Simulation summary

InB4Sb5 in R3m was studied in DFT-LDA (remark: doubtful), where its density of states within about 0.2 eV of the Fermi energy equals 0.292 states/eV per atom. La2PtAlSi2 in Imm2 was studied in revPBE, where its density of states within about 0.2 eV of the Fermi energy equals 0.632 states/eV per atom. Within DFT-LDA, ordered Zr0.5Ti0.5Ni in Pm is found to have a density of states within about 0.2 eV of the Fermi energy of 0.764 states/eV per atom and an average band velocity magnitude at EF of 2.316 10⁵ m/s. Within DFT (PBE), CrMoN2 in P-3m1 (ε_[1-100] = +0.75%, uniaxial) is found to have a density of states within about 0.2 eV of the Fermi energy of 0.659 states/eV per atom and an average band velocity magnitude at EF of 4.471 10⁵ m/s. Cu7In3 in C2 (ε_[010] = -2%, uniaxial) was studied in DFT (PBEsol), where its density of states within about 0.2 eV of the Fermi energy equals 0.260 states/eV per atom. Within DFT (PBE), CoNiB in Fmmm (at 16 GPa) is found to have a density of states within about 0.2 eV of the Fermi energy of 0.744 states/eV per atom, a spin polarization ratio near the Fermi energy of -8.28 % and a highest spin magnetic moment among all atomic sites of 0.504 μB. Within DFT (PBEsol), LuYAu2Bi4 in P4mm is found to have a density of states within about 0.2 eV of the Fermi energy of 0.406 states/eV per atom. BaAg2As2 in I4/mmm (at 20 GPa) was studied in DFT (PBEsol), where its density of states within about 0.2 eV of the Fermi energy equals 0.392 states/eV per atom.